{"compound": "tetragonal Cr₈InGa", "space_group": "P4/m", "system": "+4.5% shear strain between [110] and [001]", "method": "AM05", "net spin moment [μB/atom]": 0.00}
{"compound": "orthorhombic MgBe₃S₃Se", "space_group": "Pmm2", "method": "PET-OMat-S (machine-learned potential)", "formation energy [eV atom⁻¹]": -1.04}
{"compound": "monoclinic C₇H₅As", "space_group": "Pc", "method": "r2SCAN+D3(BJ)", "average electron effective mass [mₑ]": 1.91}
{"compound": "tetragonal BaAg₂SnSi", "space_group": "I4mm", "method": "HSE06", "density of states N(E) averaged over approximately EF ± 0.2 eV [states/eV per atom]": 0.314}